compound & symmetry & system & method & remark & result \\
\hline
C15 Mo₂Zr & - & (001) in-plane biaxial strain of +2.4%, no out-of-plane cell relaxation & RPBE & - & density of states within about 0.2 eV of the Fermi level 0.572 states/eV per atom \\
Ta₂TiN₃ & P6̄m2 & - & GGA-PBEsol & - & density of states within about 0.2 eV of the Fermi level 0.433 states/eV per atom; Drude plasma energy (mean over directions) 3.198 eV; Drude plasma energy (in the basal plane) 3.731 eV; Drude plasma energy (along c) 1.689 eV; resistivity times mean free path, ρλ (mean over directions) 16.99 10⁻¹⁶ Ω m²; resistivity times mean free path, ρλ (in the basal plane) 12.05 10⁻¹⁶ Ω m² \\
NbTa₃C₄ & Cmmm & - & r2SCAN meta-GGA & - & density of states within about 0.2 eV of the Fermi level 0.321 states/eV per atom; shear modulus (Hill average) 224.0 GPa; Young's modulus (Hill average) 547.9 GPa; Poisson's ratio (Hill average) 0.223; longitudinal speed of sound in a polycrystal 7.025 km/s; transverse speed of sound in a polycrystal 4.194 km/s \\
Al₂Ti & Cmcm & fixed TiSi₂ cell & GGA-PBEsol & - & density of states within about 0.2 eV of the Fermi level 0.533 states/eV per atom \\
hcp Mg & - & - & GGA-PBE & - & density of states within about 0.2 eV of the Fermi level 0.388 states/eV per atom \\
Al₅RuW₂ & P4/mmm & - & GGA-PBEsol & - & density of states within about 0.2 eV of the Fermi level 0.558 states/eV per atom; shear modulus (Hill average) 76.51 GPa; Young's modulus (Hill average) 200.6 GPa; elastic constant C11 239.9 GPa; elastic constant C12 178.1 GPa; elastic constant C13 119.1 GPa \\
AlB2-type VB2 & P6/mmm & at 10 GPa & GGA-PBE & - & density of states within about 0.2 eV of the Fermi level 0.389 states/eV per atom; mean Fermi velocity 5.056 10⁵ m/s \\
gamma AlTi & - & uniaxial strain ε = -1.6% along [110] & DFT-LDA & - & density of states within about 0.2 eV of the Fermi level 0.911 states/eV per atom; mean Fermi velocity 3.704 10⁵ m/s; Drude plasma energy (mean over directions) 5.096 eV; resistivity times mean free path, ρλ (mean over directions) 8.211 10⁻¹⁶ Ω m²; energy relative to the unstrained cell 1.085 meV/atom; uniaxial stress, positive in tension -1.410 GPa \\
B2 ZnY & Pm3̄m & uniaxial strain ε = +1.5% along [001] & r2SCAN meta-GGA & - & density of states within about 0.2 eV of the Fermi level 0.912 states/eV per atom; mean Fermi velocity 3.740 10⁵ m/s; Drude plasma energy (mean over directions) 4.435 eV; Drude plasma energy (in the basal plane) 4.399 eV; Drude plasma energy (along c) 4.508 eV; resistivity times mean free path, ρλ (mean over directions) 11.63 10⁻¹⁶ Ω m² \\
Zr3Si & Pm-3m & on the lattice of Zr3Al & GGA-PBEsol & - & density of states within about 0.2 eV of the Fermi level 1.045 states/eV per atom; mean Fermi velocity 3.385 10⁵ m/s; Drude plasma energy (mean over directions) 4.609 eV; resistivity times mean free path, ρλ (mean over directions) 9.954 10⁻¹⁶ Ω m² \\
WC-type TaN & - & uniaxial strain ε = +1.5% along [11̄00] & GGA-PBE & - & density of states within about 0.2 eV of the Fermi level 0.032 states/eV per atom; energy relative to the unstrained cell 4.175 meV/atom; uniaxial stress, positive in tension 8.148 GPa \\
Ag & Fm3̄m & -1.5% (001) biaxial strain & SCC-DFTB (tight binding) & - & density of states within about 0.2 eV of the Fermi level 0.336 states/eV per atom; mean Fermi velocity 11.69 10⁵ m/s; energy relative to the unstrained cell 0.947 meV/atom; mean in-plane stress, positive in tension -0.682 GPa \\
SnMgO₂ & P4̄m2 & - & GGA-PBEsol & doubtful & density of states within about 0.2 eV of the Fermi level 0.070 states/eV per atom \\
AlTiN₂ & I4̄2d & fixed GaAlN₂ cell & GGA-PBEsol & - & density of states within about 0.2 eV of the Fermi level 0.558 states/eV per atom \\
GaTaN₂ & P3m1 & - & DFT-LDA & - & density of states within about 0.2 eV of the Fermi level 0.427 states/eV per atom; mean Fermi velocity 3.934 10⁵ m/s \\
W7Ta & P-4m2 & - & r2SCAN meta-GGA & - & density of states within about 0.2 eV of the Fermi level 0.395 states/eV per atom; shear modulus (Hill average) 131.3 GPa; Young's modulus (Hill average) 344.0 GPa; elastic constant C11 600.8 GPa; elastic constant C12 156.3 GPa; elastic constant C13 153.1 GPa \\